[PBE0@PBE] MgZnO₂ (magnesium zinc oxide) [Ima2], neutral O vacancy (next to 2 Mg and 2 Zn), 32-atom host supercell: theoretical widest gap near the Fermi level = 3.134 eV, theoretical gap between filled and empty levels = 3.134 eV; vs observed: Mg0.5Zn0.5O (alloy): band gap = 4.5 eV (film)
[PW91] Mn3Ir, (0001) film, about 8 Å thick: work function = 4.7 eV
[r²SCAN] Ti-Ru-Ni-Al compound TiRuNiAl [P4mm], (110) surface plane, 4.3 Å thick film: density of states within about 0.2 eV of the Fermi level = 0.708 states/eV per atom
[r²SCAN] WCaPbBaO₆ [I4̄]: hole mass (harmonic mean over directions) = 1.430 m_e
[GGA-PBEsol] Hf₂TiC₃ (hafnium titanium carbide) [P2/m], Hf-site Sc (site 2 of 3), x_Sc = 25%: density of states within about 0.4 eV of the Fermi level = 0.220 states/eV per atom
[PET-OMat-S (machine-learned potential)] KCsB₆H₆ [F4̄3m]: formation energy = -0.3 eV per atom
[optB88-vdW] ZnSrPF, (100)-cut slab, ≈8 Å thick, Zn → Ni substitution at the outermost Zn sites: work function = 4.0 eV
[GGA-PBEsol] Cs₂PdF₆ (cesium palladium fluoride) [Fm3̄m]: electron effective mass = 3.14 electron masses
[r²SCAN] Pt-Ni-Al compound Pt₃NiAl₄ [R3] (remark: doubtful): density of states within about 0.4 eV of the Fermi level = 0.182 states/eV per atom
[PBE+D2] rutile-type ruthenium dioxide (001) surface, 6.2 Å thick film: work function = 4.4 eV; vs observed: RuO2 (P42/mnm): work function = 5 eV
[GGA-PBEsol] tantalum (Ta), (001)-cut slab, ≈13 Å thick, Ta → Fe substitution at the outermost Ta sites: work function = 4.3 eV
[GGA-PBEsol] HfTi₄N₅ (hafnium titanium nitride) [C2/m]: lattice constant a = 10.01 Å, lattice constant b = 3.026 Å, lattice constant c = 7.400 Å
[LDA] Ge₂Si (100) surface [Pmn2₁], H-passivated thin film, t = 8.0 Å: electron affinity = 3.5 eV
[GGA-PBEsol] Mg₆S₂Se₃Te [Pm]: volume = 26 Å³ per atom
[LDA] WSeTe, neutral W-on-Te antisite defect in a sheet, 36-atom simulation cell, biaxially strained in-plane by +1.2%, relative to the pure elements (remark: doubtful: it includes the strain energy of another functional's geometry): formation energy = 5.2 eV
[rVV10] PdTaNbSe₆ (palladium tantalum niobium selenide) [Cm], atomically thin sheet, number of layers: 2: cleavage energy = 0.5 J/m²